First-principles data

At the DFT-PBEsol level, PtMn3C in #115 (fixed Mn3PtN cell) shows a N(E) within ~0.4 eV of EF of 0.728 states/eV per atom, a maximum zone-centre phonon frequency ω_max of the modelled cell of 736.2 1/cm and a highest spin moment of any atom of 2.279 Bohr magnetons.
At the r2SCAN-L level, ordered Ga0.25Al0.75N in #215 ((111) plane strained biaxially by +0.75%) shows an average volume per atom of 11 Å³ per atom.